Task: estimate the r²SCAN+rVV10 result for monoclinic Bi2HgO4 [C2/m].
Answer: formation energy -1.04 eV/atom

Task: estimate the r²SCAN+rVV10 result for Ta8PdCu [P4/m] (no spin).
Answer: formation energy 0.01 eV/atom

Q: What does r²SCANh give for Cu5InSi2Se8 [P1]?
A: The formation energy is -0.43 eV/atom.

Task: estimate the r²SCAN+rVV10 result for Ba2Bi2O5 [P21/c].
Answer: formation energy -2.16 eV/atom

Task: estimate the r²SCAN+rVV10 result for trigonal Mg3Be4Te7 [P3m1].
Answer: formation energy -0.61 eV/atom

Q: What does r²SCAN+rVV10 give for hexagonal Rh2PtGeBi2 [P63/mmc]?
A: The formation energy is -0.21 eV/atom.

Q: What does DFT (r2SCAN) give for orthorhombic Nb16N17 [Pmm2]?
A: The formation energy is -1.30 eV/atom.

Q: What does DFT (r2SCAN) give for NaGa2Mo6N9 [P-6]?
A: The formation energy is -0.49 eV/atom.

Task: estimate the DFT (r2SCAN) result for monoclinic CsNaSi6As6 [P21/m].
Answer: formation energy -0.32 eV/atom

Q: What does r²SCANh give for Ag8Mg16Ga7SnPS31 [Cm]?
A: The formation energy is -1.12 eV/atom.

Task: estimate the DFT (PBEsol) result for triclinic RbTlCa6Nb16O32 [P1].
Answer: formation energy -2.68 eV/atom

Q: What does DFT (r2SCAN) give for cubic Ta3WCo8BeGa3 [Pm-3m]?
A: The formation energy is -0.25 eV/atom.

Q: What does r²SCAN+rVV10 give for orthorhombic PtZn2 [Cmmm]?
A: The formation energy is -0.47 eV/atom.

Q: What does DFT (r2SCAN) give for monoclinic Sc3TeS [P21/m]?
A: The formation energy is -1.31 eV/atom.

Task: estimate the r²SCANh result for triclinic Cu6Ge5O14(CO4) [P1].
Answer: formation energy -1.31 eV/atom

Q: What does DFT (r2SCAN) give for orthorhombic WMnB [Pnma]?
A: The formation energy is -0.35 eV/atom.